Task: estimate the r²SCAN result for the Sr-Pd compound SrPd12 [I4/mmm, #139].
Answer: shortest Pd–Pd bond length 2.62 angstrom and Sr–Pd nearest-neighbor distance 3.22 angstrom

Q: What does r²SCAN give for La2Co3Si [R-3m]?
A: The Co–Si nearest-neighbor distance is 2.47 angstrom and the La–Co nearest-neighbor distance is 2.73 angstrom.

Task: estimate the r2SCAN+U+rVV10 result for TlIn2VCl6 [P21/c].
Answer: V–Cl nearest-neighbor distance 2.39 angstrom, In–Cl nearest-neighbor distance 2.97 angstrom and Tl–Cl nearest-neighbor distance 3.11 angstrom

Task: estimate the r²SCAN result for Mg2Pt3Ge [R-3m].
Answer: Pt–Ge nearest-neighbor distance 2.49 angstrom and Mg–Pt nearest-neighbor distance 2.87 angstrom

Q: What does r2SCAN+U give for the rubidium indium uranium chloride RbInUCl6 [P-31c, #163]?
A: The U–Cl nearest-neighbor distance is 2.64 angstrom, the In–Cl nearest-neighbor distance is 3.17 angstrom and the Rb–Cl nearest-neighbor distance is 3.33 angstrom.

Q: What does r2SCAN+rVV10 give for the cesium strontium actinium bromide CsSrAcBr6 [P-31c, #163]?
A: The Ac–Br nearest-neighbor distance is 3.04 angstrom, the Sr–Br nearest-neighbor distance is 3.04 angstrom and the Cs–Br nearest-neighbor distance is 3.58 angstrom.

Q: What does r²SCAN give for the Ca-Pd-Zn compound Ca4Pd3Zn [I4/mcm, #140]?
A: The Pd–Zn nearest-neighbor distance is 2.66 angstrom, the shortest Pd–Pd bond length is 2.83 angstrom and the Ca–Pd nearest-neighbor distance is 2.97 angstrom.

Task: estimate the r2SCAN+rVV10 result for Cs2(OH)Br [P2_1/m, #11].
Answer: O–H nearest-neighbor distance 0.97 angstrom, Cs–O nearest-neighbor distance 2.83 angstrom and H–Br nearest-neighbor distance 3.24 angstrom

Task: estimate the r²SCAN result for TlIn(CO3)2 [C2/c, #15].
Answer: C–O nearest-neighbor distance 1.28 angstrom, In–O nearest-neighbor distance 2.13 angstrom and Tl–O nearest-neighbor distance 2.74 angstrom

Q: What does r²SCAN give for the Ga-Sn-Bi compound Ga4SnBi [F-43m, #216]?
A: The shortest Ga–Ga bond length is 2.85 angstrom, the Ga–Bi nearest-neighbor distance is 3.35 angstrom and the Ga–Sn nearest-neighbor distance is 3.35 angstrom.

Task: estimate the r2SCAN+rVV10 result for Fr2Rb2OAt2 [I4/mmm, #139].
Answer: Fr–O nearest-neighbor distance 2.82 angstrom, Rb–O nearest-neighbor distance 2.86 angstrom and Rb–At nearest-neighbor distance 3.86 angstrom

Q: What does r2SCAN+rVV10 give for CuPSe3 [C2/m, #12]?
A: The P–Se nearest-neighbor distance is 2.17 angstrom and the Cu–Se nearest-neighbor distance is 2.47 angstrom.

Task: estimate the r2SCAN+rVV10 result for the cesium lithium plutonium chloride Cs2LiPuCl6 [Fm-3m, #225].
Answer: Li–Cl nearest-neighbor distance 2.56 angstrom, Pu–Cl nearest-neighbor distance 2.70 angstrom and Cs–Cl nearest-neighbor distance 3.72 angstrom

Q: What does r2SCAN+rVV10 give for C8H16Cl2CuHg2N8 [P-1, #2]?
A: The N–H nearest-neighbor distance is 1.02 angstrom, the C–H nearest-neighbor distance is 1.09 angstrom, the C–N nearest-neighbor distance is 1.16 angstrom, the Cu–N nearest-neighbor distance is 1.99 angstrom, the Hg–C nearest-neighbor distance is 2.04 angstrom and the H–Cl nearest-neighbor distance is 2.23 angstrom.

Q: What does r2SCAN+rVV10 give for C15H9F5N2O2SSe [P-1, #2]?
A: The C–H nearest-neighbor distance is 1.08 angstrom, the O–N nearest-neighbor distance is 1.23 angstrom, the C–N nearest-neighbor distance is 1.30 angstrom, the shortest C–C bond length is 1.37 angstrom, the S–F nearest-neighbor distance is 1.60 angstrom and the C–Se nearest-neighbor distance is 1.84 angstrom.

Task: estimate the r²SCAN result for the Nb-Co-Ir compound Nb3Co3Ir2 [Pmmm, #47].
Answer: Nb–Co nearest-neighbor distance 2.58 angstrom and Co–Ir nearest-neighbor distance 2.62 angstrom

Q: What does r2SCAN+rVV10 give for the rubidium yttrium protactinium telluride Rb2Y2PaTe6 [C2/m, #12]?
A: The Pa–Te nearest-neighbor distance is 3.09 angstrom, the Y–Te nearest-neighbor distance is 3.09 angstrom and the Rb–Te nearest-neighbor distance is 3.63 angstrom.

Task: estimate the r²SCAN result for the nickel palladium telluride NiPdTe3 [Pm, #6].
Answer: Ni–Te nearest-neighbor distance 2.50 angstrom and Pd–Te nearest-neighbor distance 2.62 angstrom

Task: estimate the r2SCAN+U result for Li2V(CO3)2 [P2_1/c, #14].
Answer: C–O nearest-neighbor distance 1.27 angstrom, Li–O nearest-neighbor distance 1.88 angstrom and V–O nearest-neighbor distance 2.12 angstrom

Q: What does r²SCAN give for PrInO3 [Pnma]?
A: The In–O nearest-neighbor distance is 2.16 angstrom and the Pr–O nearest-neighbor distance is 2.36 angstrom.

Q: What does r²SCAN give for LaPdGa3 [Cmcm]?
A: The Pd–Ga nearest-neighbor distance is 2.51 angstrom and the La–Ga nearest-neighbor distance is 3.17 angstrom.

Q: What does r²SCAN give for the gallium zirconium selenide GaZrSe [P4/nmm, #129]?
A: The shortest Ga–Ga bond length is 2.60 angstrom and the Zr–Se nearest-neighbor distance is 2.76 angstrom.

Task: estimate the r²SCAN result for Hf5Zr5Sb6 [Amm2].
Answer: shortest Hf–Hf bond length 2.86 angstrom, Hf–Sb nearest-neighbor distance 2.87 angstrom and Zr–Sb nearest-neighbor distance 2.88 angstrom

Q: What does r²SCAN give for the sodium gadolinium terbium oxide Na2GdTbO4 [I-4m2, #119]?
A: The Tb–O nearest-neighbor distance is 2.29 angstrom, the Gd–O nearest-neighbor distance is 2.33 angstrom and the Na–O nearest-neighbor distance is 2.33 angstrom.

Task: estimate the r²SCAN result for Na6W6O19(SeO3)2 [C2, #5].
Answer: Se–O nearest-neighbor distance 1.68 angstrom, W–O nearest-neighbor distance 1.72 angstrom and Na–O nearest-neighbor distance 2.23 angstrom

Task: estimate the r²SCAN result for the Cr-Pd-Cu compound CrPd4Cu [P4/mmm, #123].
Answer: Pd–Cu nearest-neighbor distance 2.61 angstrom and Cr–Pd nearest-neighbor distance 2.68 angstrom

Task: estimate the r²SCAN result for the Hf-Mo compound HfMo4 [C2/m, #12].
Answer: shortest Mo–Mo bond length 2.67 angstrom and Hf–Mo nearest-neighbor distance 2.79 angstrom

Task: estimate the r²SCAN result for the hafnium titanium aluminum carbide Hf2TiAlC [P4/mmm, #123].
Answer: Ti–C nearest-neighbor distance 2.08 angstrom, Hf–C nearest-neighbor distance 2.23 angstrom and Hf–Al nearest-neighbor distance 3.05 angstrom

Task: estimate the r²SCAN result for the strontium indium aluminum oxide Sr2InAlO5 [Cmc2_1, #36].
Answer: Al–O nearest-neighbor distance 1.74 angstrom, In–O nearest-neighbor distance 2.10 angstrom and Sr–O nearest-neighbor distance 2.51 angstrom

Task: estimate the r²SCAN result for Sc8Zr4In [C2/m].
Answer: shortest Sc–Sc bond length 2.80 angstrom, Sc–Zr nearest-neighbor distance 3.04 angstrom and Sc–In nearest-neighbor distance 3.19 angstrom

Task: estimate the r2SCAN+rVV10 result for K3Pm3ZrS8 [R-3m].
Answer: Zr–S nearest-neighbor distance 2.61 angstrom, Pm–S nearest-neighbor distance 2.80 angstrom and K–S nearest-neighbor distance 3.17 angstrom

Q: What does r²SCAN give for CdPH [Ama2, #40]?
A: The P–H nearest-neighbor distance is 1.42 angstrom and the Cd–P nearest-neighbor distance is 2.61 angstrom.